{"compound": "orthorhombic Al2 As1 Ga1 In1 P3", "space_group": "Ima2, No. 46", "method": "PET-OMAD-S (machine-learned potential)", "energy of mixing from Ga2Al2P3As and In2Al2P3As in the Amm2 structure [meV/atom]": 6.255}